DFT results

- Rb2Pb3O6 (C2/m): r2SCAN 4p orbital population per Rb atom (occupied states) 6.0, Rb 4p-band center vs. VBM (occupied states) -10.57 eV, 6s orbital population per Pb atom (occupied states) 1.3, Pb 6s-band center vs. VBM (occupied states) -7.09 eV, 6p orbital population per Pb atom (occupied states) 0.9, Pb 6p-band center vs. VBM (occupied states) -3.60 eV